We ran r²SCAN on HSE06 geometries on a nearest-neighbor Lu_Hf–Ta_Hf pair in monoclinic HfO2 (charge -1, spin 1/2, about C1 symmetry, nucleus: Ta with 7 O at 2.00 to 2.24 Å, part of the defect and with the most spin) (remark: transition-metal guests' couplings missed their lab check; the orbital term is left out, and may be large; the isotropic part lacks core polarization; in a test radical the isotropic part was over 25% off the all-electron value) and found that its ¹⁸¹Ta anisotropic hyperfine parameter b (A∥ = a + 2b) is -58.5 MHz.
When a nearest-neighbor Ta_Hf–H_i pair in HfZrO4 (space group Pc) (polar orthorhombic phase, Hf and Zr in alternate (001) planes, charge +1, spin 1/2, about C1 symmetry, nucleus: Ta with 7 O at 2.01 to 2.31 Å, part of the defect and with the most spin) is calculated with PBEsol on HSE06 geometries (remark: transition-metal guests' couplings missed their lab check; this charge is never the stable one; the orbital term is left out, and may be large; the isotropic part lacks core polarization), the ¹⁸¹Ta anisotropic hyperfine parameter b (A∥ = a + 2b) is -61.7 MHz.